DFT results

| formula | case | functional | remark | IR band strength gained per cell, quoted for a single line with the same peak height [km/mol] |
|---|---|---|---|---|
| dimerized Si(100)-(2×1) slab with one Si–OH and one Si–H bond per dimer (all Si–OH on the same side of the row) | gain peak (mostly the antisymmetric C-H stretch of CH3 bonded to Si) in the infrared difference spectrum (after less before, reacting groups only, field normal to the surface, 20 cm-1 line width) of the step O-H* + SiMe3(NMe2) → O-SiMe3* + HNMe2, 1.2 nm² cell | r2SCAN+rVV10 | not checked against measurements; this method's intensities are noisy on Si and Ge, and weak ones by twofold or more; the product may have lower forms | 18 |
| α-cristobalite SiO2(101) with a single-silanol density of 4.9 nm⁻² | gain peak (mostly the twist of NH2 bonded to Hf and N) in the infrared difference spectrum (after less before, reacting groups only, field normal to the surface, 20 cm-1 line width) of the step O-HfCl3* + N2H4 → O-HfCl2(NHNH2)* + HCl (earlier: HfCl4 binds at O-H and loses Cl as HCl), 1.6 nm² cell | r2SCAN+rVV10 | not checked against measurements; the product may have lower forms | 5.9 |